[vdW-DF-cx] GaTe, sheet: electron effective mass = 0.28 m_e